{"formula": "ZnSe(110)/CdSnP₂(110) interface", "xc": "HSE06 hybrid DFT", "remark": "not checked against measurements", "valence band offset of the film with respect to the substrate [eV]": -0.53, "conduction band offset of the film with respect to the substrate [eV]": 0.61}